Calculated properties

| formula | symmetry | system | theory | remark | result |
|---|---|---|---|---|---|
| O interstitial near the Si4O5N2–Si(001) interface | - | 2.7 Å past interface 1 into the amorphous Si4O5N2, for q = 0 bound to 1 N + 1 Si, for q = -2 bound to 2 Si | HSE06 | one site in one model; not converged with the cell's size; this method missed its lab check; includes rebonding | mass-weighted displacement ΔQ between the charge states (-1/-2) 5.1 amu^½ Å |
| InGaZnO4 | P2/m | Ga on Zn's site next to a vacancy of Zn, with its cations ordered, net spin 1 μB at charge +2 and 0 μB at charge +1 | r2SCAN | one charge is never the lowest (negative U) | mass-weighted displacement ΔQ between the charge states (+2/+1) 3.36 amu^½ Å; largest displacement of an atom between the charge states (+2/+1) 0.31 Å |
| diamond cubic Si | Fd-3m | Sb on Si's site next to Te on Si's site, net spin 0 μB at charge +3 and 1 μB at charge +2 | r2SCAN | the pair isn't bound at some charges; one charge would lose its carrier to a band | mass-weighted displacement ΔQ between the charge states (+3/+2) 2.91 amu^½ Å; largest displacement of an atom between the charge states (+3/+2) 0.25 Å |
| wurtzite aluminum nitride | - | silver-for-aluminum substitution, spin magnetic moments of 1 and 0 μB in charge states -1 and -2, respectively | r2SCAN | - | mass-weighted displacement ΔQ between the charge states (-1/-2) 1.97 amu^½ Å; largest displacement of an atom between the charge states (-1/-2) 0.22 Å |
| rutile TiO2 | P42/mnm | Cu on Ti's site, net spin 2 μB at charge -1 and 1 μB at charge -2 | DD-r²SCAN | depends on the cell's size | mass-weighted displacement ΔQ between the charge states (-1/-2) 2.82 amu^½ Å; largest displacement of an atom between the charge states (-1/-2) 0.13 Å |
| zinc-blende indium phosphide | - | germanium-for-phosphorus substitution, spin magnetic moments of 1 and 0 μB in charge states 0 and -1, respectively | DD-r²SCAN | - | mass-weighted displacement ΔQ between the charge states (0/-1) 2.21 amu^½ Å; largest displacement of an atom between the charge states (0/-1) 0.09 Å |
| cuprite (copper(I) oxide) | - | zinc-for-copper substitution, spin magnetic moments of 0 and 1 μB in charge states +1 and 0, respectively | r2SCAN | - | mass-weighted displacement ΔQ between the charge states (+1/0) 7.60 amu^½ Å; largest displacement of an atom between the charge states (+1/0) 0.67 Å |
| α-quartz SiO2 | P3221 | As on Si's site next to C on O's site, net spin 0 μB at charge +1 and 1 μB at charge 0 | HSE06 | it has rearranged away from the named sites; the same atoms are lower as another defect | mass-weighted displacement ΔQ between the charge states (+1/0) 2.55 amu^½ Å; largest displacement of an atom between the charge states (+1/0) 0.29 Å |
| diamond (carbon) | - | single vacancy complexed with hydrogen in an interstitial position, spin magnetic moments of 1 and 2 μB in charge states 0 and -1, respectively | HSE06 | may be a broken-symmetry spin state | mass-weighted displacement ΔQ between the charge states (0/-1) 0.35 amu^½ Å; largest displacement of an atom between the charge states (0/-1) 0.05 Å |
| rutile GeO2 | P42/mnm | Co on Ge's site, net spin 1 μB at charge 0 and 0 μB at charge -1 | r2SCAN | a lower electronic state was found | mass-weighted displacement ΔQ between the charge states (0/-1) 0.80 amu^½ Å; largest displacement of an atom between the charge states (0/-1) 0.04 Å |
| interstitial O near the interfaces of SiO2 on 4H-SiC(0001) and (000-1) | - | 0.6 Å into the amorphous SiO2 from interface 2, the C face, (000-1), of 4H-SiC against SiO2, bonded to 1 C + 2 Si at charge +2, bonded to 2 Si at charge -2 | HSE06 | one site in one model; one charge is only metastable; its depth differs with its charge; this method missed its lab check; includes rebonding | mass-weighted displacement ΔQ between the charge states (+2/0) 14.8 amu^½ Å |
| bixbyite In2O3 | Ia-3 | Hg on In's site, on the In site with 6 O neighbours at a mean 2.19 Å, net spin 1 μB at charge 0 and 0 μB at charge -1 | DD-r²SCAN | - | mass-weighted displacement ΔQ between the charge states (0/-1) 2.08 amu^½ Å; largest displacement of an atom between the charge states (0/-1) 0.18 Å |